First-principles data

Calculations on BaSiO3 in P212121 (at 3 GPa) with r2SCAN yield a hole mass (harmonic mean over directions) of 6.566 m_e.
Calculations on Cu1 Ni4 Pt3 in I4/mmm, No. 139 (under 10 GPa) with PBEsol (remark: doubtful) yield a magnetocrystalline anisotropy (positive for an easy axis) of 0.512 meV/atom and a magnetocrystalline anisotropy per volume (positive for an easy axis) of 6.894 MJ/m³.